Co3ZnGa3 (space group P21/m) / DFT-r2SCAN / energy of formation -0.2 eV/atom
Os<sub>3</sub>MnLi (space group P-3m1, No. 164) / DFT-r2SCAN / largest atomic moment 3.74 μB / magnetisation 0.00 T / size of the spin polarisation at Fermi level 0.00 % / lead of parallel spins over the best other order -206 meV per magnetic atom
ZnBe3MoN4 (space group R3m) / DFT-HSE06 / theoretical band gap 1.8 eV
ZrV6O8 (space group I-42m) / r2SCAN+U / volume 11 Å³/atom
InAlB<sub>2</sub>O<sub>6</sub> (space group R-3, No. 148) / DFT-r2SCAN / shear modulus 107 GPa / Young's modulus 271 GPa
orthorhombic CoTe2 (space group Pnnm) / r2SCAN+D4 / density 7.88 g/cm³ / energy above competing phases -40 meV/atom / states at Fermi level 0.26 per eV per atom; vs lab value: density 8 g/cm³ (marcasite, from X-ray cell)
InScBa<sub>3</sub>N<sub>4</sub> (space group C2/c, No. 15) / DFT-r2SCAN / largest atomic moment 0.21 μB / magnetisation 0.00 T / size of the spin polarisation at Fermi level 0.00 %
VAsO<sub>4</sub>F (space group Pmmn, No. 59) / r2SCAN+U+rVV10 / net moment 0.0 μB/atom
RhW<sub>3</sub>P<sub>2</sub> (space group I-4m2, No. 119) / PET-MAD, harmonic, on a structure that the potential relaxed and DFT didn't / lowest optical phonon at Γ (negative if imaginary) by a learned potential 9 cm⁻¹ / highest phonon at Γ without the LO shift by a learned potential 470 cm⁻¹ / lowest phonon among the waves that double the cell (negative if imaginary) by a learned potential -61 cm⁻¹ / most imaginary phonon (negative, or 0 if there is none) by a learned potential -61 cm⁻¹ / top of the phonon spectrum by a learned potential 471 cm⁻¹
TaLaNaCsO<sub>5</sub> (space group P4/nmm, No. 129) / r2SCANh / theoretical least direct gap 5.14 eV / theoretical band gap with spin-orbit coupling 5.08 eV / density 6.31 g/cm³ / energy above competing phases -26 meV/atom
ZnCdMgO<sub>3</sub> (space group Pm, No. 6) / DFT-r2SCAN / net moment 0.0 μB/atom
MoSi<sub>3</sub> (space group I4/mmm, No. 139) / DFT-r2SCAN / net moment 0.0 μB/atom